Simulation summary

InScN2 (P4/mmm, No. 123)
functional: PBE
formation enthalpy: -0.74 eV/atom

In7AlP6As2 (Pm)
functional: SCAN
remark: doubtful: it includes the strain energy of another functional's geometry
formation enthalpy: -0.38 eV/atom

W2SSe3 (P-3m1, No. 164), P-3m1 ordering, 5% unlike pairs
functional: rev-vdW-DF2
formation enthalpy: -0.65 eV/atom

TaSi3C4 (P3m1, No. 156)
functional: r²SCAN
formation enthalpy: -0.22 eV/atom

Cs2CuAlI6 (Fm-3m, No. 225)
functional: PET-MAD-S 1.6 (machine-learned potential)
formation enthalpy: -1.15 eV/atom

HfZrO3Se (Pmm2)
functional: PBE
remark: doubtful: it relaxed to a cell whose proportions differ from the given one's by over 8%
formation enthalpy: -2.74 eV/atom

AlSc4N5 (I4/m, No. 87)
functional: PBEsol
formation enthalpy: -1.85 eV/atom

Cd2Zn3Se2Te3 (R3m)
functional: PBEsol
formation enthalpy: -0.36 eV/atom

SnCdO2 (Cm, No. 8)
functional: rev-vdW-DF2
formation enthalpy: -1.17 eV/atom

V2AlO4 (Fd-3m)
functional: PBEsol
remark: doubtful: it includes the strain energy of another functional's geometry
formation enthalpy: -2.47 eV/atom

CdHgSnSe4 (I-4, No. 82)
functional: PET-OMat-S (machine-learned potential)
formation enthalpy: -0.38 eV/atom

Ca2ScNbO6 (P4/mmm)
functional: AM05
remark: doubtful: it includes the strain energy of another functional's geometry
formation enthalpy: -3.09 eV/atom